First-principles data

compound	case	theory	remark	result
Al$_2$O$_3$ on (0001)-oriented GaN	O atom (bonded to 4 Ga at 1.97 to 2.19 Å; 0.1 Å from the defect's centre; 1.5 Å into the GaN from the interface at the Ga face (0001) of GaN) at an N vacancy (charge +1; 1.5 Å into the GaN from the interface at the Ga face (0001) of GaN) in a stack	HSE06 ΔSCF	atoms' shifts narrowly missed their lab check; one small model of the interface; the glass has partly ordered; includes a wider rearrangement of the stack; atoms move off their sites; includes this model's interface dipole	core-level O 1s binding-energy shift (relative to the mean line inside the amorphous Al2O3 without the defect) 0.27 eV
a-HfO$_2$/1L-MoS$_2$ heterostructure	O atom (bonded to 3 Hf at 1.98 to 2.20 Å; 2.4 Å from the defect's centre; 2.6 Å into the amorphous HfO2 from the interface) at an O dangling bond (backed by three Hf) (charge -1; 1.5 Å into the amorphous HfO2 from the interface) in a stack	PBEsol ΔSCF on HSE06+D3(BJ) geometries	atoms' shifts narrowly missed their lab check; one small model of the interface	core-level O 1s binding-energy shift (relative to the mean line inside the amorphous HfO2 without the defect) -0.60 eV; initial-state part of the O 1s shift (relative to the mean line inside the amorphous HfO2 without the defect) -0.62 eV; final-state (screening) part of the O 1s shift (relative to the mean line inside the amorphous HfO2 without the defect) 0.02 eV